DFT results

r²SCAN predicts that WMo$_{2}$C$_{3}$ [#194] has a formation energy of 0.0 eV per atom.
r2SCAN+rVV10 predicts that LiGdHg$_{7}$Zn$_{7}$Se$_{8}$S$_{8}$(31$\bar{1}$) surface [#8] has an E$_{surf}$ of 0.5 J/m2.
r²SCAN predicts that K2NiF4-type Ba$_{2}$PbO$_{4}$ has a crystal density of 7.29 g/cc, a signed distance to the hull of all other phases (positive above) of -23 meV atom⁻¹ and a cohesive energy per atom of 4.82 eV per atom. In the lab, it shows a density of 7.34 g/cm³ (tetragonal).
r2SCAN+U predicts that PbNi$_{2}$V$_{2}$O$_{8}$ [#148] has a computed min. direct gap of 3.05 eV and a computed E$_{g}$ (with SOC) of 2.95 eV.
HSEsol predicts that Mg$_{2}$CdZn$_{2}$Se$_{5}$ [#44] has a formation energy of -1.0 eV per atom.
r2SCAN+rVV10 predicts that MgInO(PO$_{4}$) [#62] has a formation energy of -2.5 eV per atom.
HSE predicts that ZnIn2SnP4 [I-42m] has a computed band gap of 1.5 eV.
r2SCAN+rVV10 gives SnGe$_{3}$(SeO$_{3}$)$_{8}$ [#14] a K$_{0}$ of 62 GPa.